DFT results

| Compound | Space group | Case | Functional | Result |
|---|---|---|---|---|
| antiperovskite Sr3SnO | Pm-3m, no. 221 | -3% (001) biaxial strain | PBEsol | reflectivity R(λ = 589 nm) 38.38 %; index of refraction at 589 nm 3.287; extinction coefficient k at 589 nm 1.720; index of refraction at 193 nm 0.978; extinction coefficient k at 193 nm 1.384 |
| hexagonal Ge2Bi2Te5 | P-3m1 | - | r2SCAN+rVV10 | electron effective mass 0.11 m0 |